rock-salt HfN (Fm-3m); revPBE; density of states within about 0.2 eV of the Fermi energy 0.314 states/eV per atom; average vF 10.58 10⁵ m/s
rhombohedral GeSb2SeTe3 (R3m, #160), sheet, 2L; r2SCAN+rVV10 (remark: doubtful: so small a gap may close between the k-points); calculated bandgap 0.1 eV
TaSiAs (P4/nmm), (100) surface, 5.3 Å film; DFT-PBE; surface energy per unit area 2.0 J/m^2
cubic KNaSe (F-43m, #216); r2SCAN+D3(BJ); calculated largest energy gap near the Fermi level 2.624 eV; calculated energy separation between the highest filled and lowest empty states 2.624 eV
face-centered cubic Ba, (111) slab, slab thickness = 7.1 Å; MS2; density of states within about 0.2 eV of the Fermi energy 2.143 states/eV per atom
monoclinic InSe, sheet, 1 ML; SevenNet-0+D3(BJ) (machine-learned potential); cleaving energy 0.4 J/m^2
monoclinic FeNi2LiAl2 (Pm, #6); MACE-MPA-0 (machine-learned potential); Voigt–Reuss–Hill shear modulus 50.03 GPa; Hill Young's modulus EH 130.0 GPa; highest zone-center phonon frequency of the computed cell 467.0 cm-1
tetragonal Ba2HfNbO6 (P4/mmm, #123), neutral Ba vacancy, 30 atoms per supercell, pure elements as reference; DFT (LDA) (remark: doubtful: it includes the strain energy of another functional's geometry); ΔEf 4.2 eV